Calculated properties

Crystal & Space group & Functional & Remark & Second-largest principal plasma energy ħω_p as a fraction of the largest \\
\hline
Cu1 Fe1 Ir1 S4 & Imma & r2SCAN & only rough, in a semimetal & 0.52 \\